First-principles data

compound & case & functional & remark & result \\
\hline
amorphous MoO3 with 4.1 OH per nm² (a model of molybdenum's native oxide), carrying the product of MoOCl4 → MoOCl3* + Cl* & H2 adsorbed, 1.46 nm² cell, gas at 10 Pa & transition-state theory on rev-vdW-DF2//r²SCAN+rVV10 & not checked against measurements; one patch of a glass that a learned potential made; the precursor's own reaction is doubtful & log10 of the equilibrium fractional coverage of the molecular (non-dissociated) precursor state at 250 °C, ignoring its reactions -6.7 \\
molybdenum (110) surface with an ordered (2×1) oxygen adlayer in three-fold hollows at half-monolayer coverage & tetrakis(ethylmethylamido)hafnium adsorbed, 1.12 nm² cell, gas at 10 Pa & transition-state theory on r²SCAN+rVV10 & not checked against measurements; crowded by its periodic images & log10 of the equilibrium fractional coverage of the molecular (non-dissociated) precursor state at 250 °C, ignoring its reactions 0.0 \\
Si$_{0.5}$Ge$_{0.5}$(100) with OH on the Si end and H on the Ge end of each dimer, placed on alternate sides of the row & Mo(CO)6 adsorbed, 1.22 nm² cell, gas at 10 Pa & transition-state theory on HSE06-D3(BJ)//r²SCAN+rVV10 & not checked against measurements; one random arrangement of the alloy & log10 of the equilibrium fractional coverage of the molecular (non-dissociated) precursor state at 250 °C, ignoring its reactions -7.2 \\
bare (0001) face of ruthenium & bis(ethylcyclopentadienyl)ruthenium adsorbed on a full inhibitor layer of FC6H4NH2 (bound by FC6H4NH2 → C6H5NF* + ½ H2; 2.5 per nm²), less one molecule per cell,, 1.57 nm² cell, gas at 10 Pa & transition-state theory on rev-vdW-DF2//r²SCAN+rVV10 & not checked against measurements; with estimated vibrations & log10 of the equilibrium fractional coverage of the molecular (non-dissociated) precursor state at 250 °C, ignoring its reactions -6.8 \\
amorphous SiO$_{2}$ surface with an OH density of 4.1 nm⁻² & H2 adsorbed on a full inhibitor layer of butyl(dimethylamino)dimethylsilane (bound by SiMe2(nBu)(NMe2) + H* → SiC6H15* + C2H7N; 2.1 per nm²), 1.45 nm² cell, gas at 10 Pa & transition-state theory on ωB97M-V//r²SCAN+rVV10 & r2SCAN+rVV10 missed its lab check on layers' densities and losses; one patch of a glass that a learned potential made; the slab has a lower form & log10 of the equilibrium fractional coverage of the molecular (non-dissociated) precursor state at 250 °C, ignoring its reactions -9.2 \\
clean TiN(100) & MoCl5 adsorbed on a full inhibitor layer of isopropanol (bound by iPrOH → C3H7O* + ½ H2; 5.0 per nm²), 1.78 nm² cell, gas at 10 Pa & transition-state theory on optB88-vdW//r²SCAN+rVV10 & not checked against measurements; each molecule is taken to wait as the bound ion; the adsorbed precursor is ionized, so this holds only at about one per cell; with estimated vibrations & log10 of the equilibrium fractional coverage of the molecular (non-dissociated) precursor state at 400 °C, ignoring its reactions 0.0 \\
amorphous WO$_{3}$, OH coverage 4.1 nm⁻² (native WOx model) & MoCl5 adsorbed on a full inhibitor layer of ethanol (bound by EtOH + OH* → C2H5O* + H2O; 3.4 per nm²), 1.46 nm² cell, gas at 10 Pa & transition-state theory on optB88-vdW//r²SCAN+rVV10 & not checked against measurements; one patch of a glass that a learned potential made; with estimated vibrations & log10 of the equilibrium fractional coverage of the molecular (non-dissociated) precursor state at 400 °C, ignoring its reactions -5.4 \\
amorphous HfO$_{2}$ surface with an OH density of 6.7 nm⁻² & Hf(NO3)4 adsorbed on a full inhibitor layer of butanethiol (bound by BuSH + OH* → C4H9S* + H2O; 3.3 per nm²), less one molecule per cell,, 1.19 nm² cell, gas at 10 Pa & transition-state theory on ωB97M-V//r²SCAN+rVV10 & not checked against measurements; one patch of a glass that a learned potential made; with estimated vibrations & log10 of the equilibrium fractional coverage of the molecular (non-dissociated) precursor state at 250 °C, ignoring its reactions 0.0 \\
bare (110) face of tungsten & bis(cyclopentadienyl)dihydridomolybdenum adsorbed on a full inhibitor layer of aniline (bound by aniline → C6H6N* + ½ H2; 2.7 per nm²), less one molecule per cell,, 1.48 nm² cell, gas at 10 Pa & transition-state theory on optB88-vdW//r²SCAN+rVV10 & not checked against measurements; with estimated vibrations & log10 of the equilibrium fractional coverage of the molecular (non-dissociated) precursor state at 250 °C, ignoring its reactions 0.0 \\
Cu$_{2}$O(100) slab with 5.6 bridge-bonded OH per nm² (native Cu oxide model) & HfCl4 adsorbed on a full inhibitor layer of bis(dimethylamino)dimethylsilane (bound by SiMe2(NMe2)2 + H* → SiC4H12N* + C2H7N; 1.4 per nm²), less one molecule per cell,, 1.43 nm² cell, gas at 10 Pa & transition-state theory on rev-vdW-DF2//r²SCAN+rVV10 & not checked against measurements; with estimated vibrations & log10 of the equilibrium fractional coverage of the molecular (non-dissociated) precursor state at 250 °C, ignoring its reactions -0.2 \\
bare Cu(111) & trihydrido(trimethylamine)aluminium adsorbed on a full inhibitor layer of aniline (bound by aniline → C6H6N* + ½ H2; 5.4 per nm²), 1.48 nm² cell, gas at 10 Pa & transition-state theory on rev-vdW-DF2//r²SCAN+rVV10 & not checked against measurements; with estimated vibrations & log10 of the equilibrium fractional coverage of the molecular (non-dissociated) precursor state at 250 °C, ignoring its reactions -10.1 \\
hydroxylated (0001) face of hexagonal La$_{2}$O$_{3}$ at an areal OH density of 10.0 nm⁻² & MoO2Cl2 adsorbed on a full inhibitor layer of butanethiol (bound by BuSH + OH* → C4H9S* + H2O; 5.8 per nm²), less one molecule per cell,, 1.20 nm² cell, gas at 10 Pa & transition-state theory on rev-vdW-DF2//r²SCAN+rVV10 & not checked against measurements; the slab has a lower form; the surface has many forms, and lower ones may exist; with estimated vibrations & log10 of the equilibrium fractional coverage of the molecular (non-dissociated) precursor state at 400 °C, ignoring its reactions -9.7 \\
bare (0001) face of cobalt & bis(ethylcyclopentadienyl)ruthenium adsorbed on a full inhibitor layer of butanal (bound by butanal → C4H7O* + ½ H2; 6.1 per nm²), less one molecule per cell,, 1.47 nm² cell, gas at 10 Pa & transition-state theory on r²SCAN+rVV10 & not checked against measurements; the reference layer relaxed to a lower form; with estimated vibrations & log10 of the equilibrium fractional coverage of the molecular (non-dissociated) precursor state at 250 °C, ignoring its reactions -9.7 \\
wurtzite CoO(0001) with 5.7 bridging OH per nm² (a model of cobalt's native oxide) & MoO2Cl2 adsorbed on a full inhibitor layer of butylphosphonic acid (bound by BuPO3H2 → PC4H10O3* + H*; 2.8 per nm²), less one molecule per cell,, 1.40 nm² cell, gas at 10 Pa & transition-state theory on HSE06-D3(BJ)//r²SCAN+rVV10 & not checked against measurements; with estimated vibrations & log10 of the equilibrium fractional coverage of the molecular (non-dissociated) precursor state at 400 °C, ignoring its reactions 0.0 \\
amorphous Ta$_{2}$O$_{5}$ surface with an OH density of 4.7 nm⁻² & dicarbonyl(methylcyclopentadienyl)(nitrosyl)molybdenum adsorbed, 1.27 nm² cell, gas at 10 Pa & transition-state theory on HSE06-D3(BJ)//r²SCAN+rVV10 & not checked against measurements; one patch of a glass that a learned potential made; the slab has a lower form & log10 of the equilibrium fractional coverage of the molecular (non-dissociated) precursor state at 250 °C, ignoring its reactions -1.1 \\
bare cubic-phase TaN(100) with a distortion & MoO2Cl2 adsorbed on a full inhibitor layer of aniline (bound by aniline → C6H6N* + ½ H2; 3.9 per nm²), less one molecule per cell,, 1.54 nm² cell, gas at 10 Pa & transition-state theory on rev-vdW-DF2//r²SCAN+rVV10 & not checked against measurements; its electronic state is in doubt; the ideal slab's distortion is peculiar to this cell; with estimated vibrations & log10 of the equilibrium fractional coverage of the molecular (non-dissociated) precursor state at 400 °C, ignoring its reactions 0.0 \\
non-crystalline Si$_{3}$N$_{4}$ with 4.3 surface NH$_{2}$ and 4.3 surface NH per square nanometer & bis(ethylcyclopentadienyl)ruthenium adsorbed on a full inhibitor layer of octylphosphonic acid (bound by OctPO3H2 + NH2* → PC8H18O3* + NH3; 4.3 per nm²), less one molecule per cell,, 1.16 nm² cell, gas at 10 Pa & transition-state theory on HSE06-D3(BJ)//r²SCAN+rVV10 & not checked against measurements; one patch of a glass that a learned potential made; the reference layer relaxed to a lower form; the slab has a lower form; with estimated vibrations & log10 of the equilibrium fractional coverage of the molecular (non-dissociated) precursor state at 250 °C, ignoring its reactions -9.2 \\
clean Ge(100)-p(2×2) with buckled dimers & Si3H8 adsorbed, 1.28 nm² cell, gas at 10 Pa & transition-state theory on HSE06-D3(BJ)//r²SCAN+rVV10 & not checked against measurements & log10 of the equilibrium fractional coverage of the molecular (non-dissociated) precursor state at 250 °C, ignoring its reactions -3.9 \\
bare C54-TiSi2(001) & H2O adsorbed on a full inhibitor layer of ethanol (bound by EtOH → C2H5O* + H*; 5.1 per nm²), 1.57 nm² cell, gas at 10 Pa & transition-state theory on r²SCAN+rVV10 & this method missed its lab check on layers' densities and losses; the reference surface relaxed to a lower form; the slab has a lower form & log10 of the equilibrium fractional coverage of the molecular (non-dissociated) precursor state at 250 °C, ignoring its reactions -7.4 \\
surface product of Mo(NMe2)4 + O-H* → O-Mo(NMe2)3* + NHMe2 on a-TiO$_{2}$ with 4.1 OH sites per square nanometer & H2 adsorbed, 1.46 nm² cell, gas at 10 Pa & transition-state theory on rev-vdW-DF2//r²SCAN+rVV10 & not checked against measurements; one patch of a glass that a learned potential made; the precursor's own reaction is doubtful & log10 of the equilibrium fractional coverage of the molecular (non-dissociated) precursor state at 250 °C, ignoring its reactions -7.6 \\
NiSi(010) (bare, space group Pnma, shortest axis b) & bis(ethylcyclopentadienyl)ruthenium adsorbed on a full inhibitor layer of aniline (bound by aniline → C6H6N* + H*; 2.7 per nm²), less one molecule per cell,, 1.13 nm² cell, gas at 10 Pa & transition-state theory on optB88-vdW//r²SCAN+rVV10 & not checked against measurements; crowded by its periodic images; the slab has a lower form; with estimated vibrations & log10 of the equilibrium fractional coverage of the molecular (non-dissociated) precursor state at 250 °C, ignoring its reactions -0.9 \\